Task: estimate the DFT (r2SCAN) result for triclinic GaAl3Pb2O8 (P1, triclinic) (remark: doubtful: it includes the strain energy of another functional's geometry).
Answer: alloy formation enthalpy from the Ama2 parent compounds PbGa2O4 and PbAl2O4 3.319 meV per atom